## monoclinic hafnium oxide, defect pair of lutetium replacing hafnium and scandium replacing hafnium, ground-state structure at each charge state q
DD-r²SCAN results
remark: not checked against measurements
defect relaxation volume for q = 0: 8.1 Å³
rate of change of formation energy with (001) in-plane biaxial tensile strain at charge 0: -134 meV/%
formation energy change per unit tensile strain under [100] uniaxial stress, defect charge 0: -84 meV/%

## hexagonal gallium nitride, defect pair of arsenic replacing nitrogen and zinc replacing gallium, ground-state structure at each charge state q
DD-r²SCAN results
remark: the spin is unsure; not checked against measurements
relaxation volume in charge state +1 with the Fermi level at the valence band maximum: 16.4 Å³
relaxation volume of the defect with charge +1, electron chemical potential at the CBM: 22.4 Å³
biaxial strain coefficient of the formation energy ((001) plane, tensile strain positive) in charge state +1, Fermi energy at the valence-band maximum: -270 meV/%
rate of change of the formation energy with uniaxial-stress tensile strain along [100], q = +1, Fermi energy at the valence band edge, lowest value over orientations: -147 meV/%
max ∂E_form/∂ε for [100] uniaxial stress, tension positive, maximum taken over orientations, charge state q = +1, ε_F = VBM: -63 meV/%